Calculated properties

cubic Cu7Zn9 (Pm-3m), wavelength: 633, thickness: 10 / DFT (r2SCAN) / CIE a* 17 / color coordinate b* 32 / C* 36 / total solar absorptance of a smooth, flat surface 17 % / daylight transmittance at a film thickness of 10 nm 69 % / spectral width of the hyperbolic region 0.00 eV
tetragonal Y4S5 (I4/m), wavelength: 633, thickness: 10 / DFT (r2SCAN) / CIE a* 46 / color coordinate b* 2 / C* 46 / total solar absorptance of a smooth, flat surface 52 % / daylight transmittance at a film thickness of 10 nm 89 % / spectral width of the hyperbolic region 0.00 eV